{"compound": "V_O–F complex near the a-Al2O3/bixbyite In2O3(001) interface", "system": "7.3 Å from interface 1, on the bixbyite In2O3 side", "method": "HSE06", "remark": "one site in one model; not checked against measurements", "binding energy (positive if bound) relative to interstitial F 7.2 Å into the bixbyite In2O3 (Fermi level at the VBM of bixbyite In2O3) [eV]": 3.27}